| crystal | case | theory | result |
|---|---|---|---|
| surface obtained by adding 1.7 HBr units per nm² to clean Si(100) with p(2×2) dimer buckling | recoil ejection of SiBr from the surface, kick along the outward normal to the group SiBr as a whole, which has 3 Si-Si bonds to the surface and whose Si lies 2.08 Å below the highest atom, 1.18 nm² cell at 0 K, one trajectory after a recoil of 18.89 eV | r2SCAN molecular dynamics | Δr_max of the slab atoms as the ejected SiBr comes clear 1.25 Å |
| Cl/GaAs(110) at a coverage of 8.9 atoms/nm² on the initially bare surface | recoil ejection of GaCl3 from the surface, kick along the outward normal to the group GaCl3 as a whole, which has 1 Ga-Cl bond to the surface and whose Ga lies 1.78 Å below the highest atom, 1.35 nm² cell at 0 K, one trajectory after a recoil of 0.6829 eV | r2SCAN molecular dynamics | Δr_max of the slab atoms as the ejected GaCl3 comes clear 0.78 Å |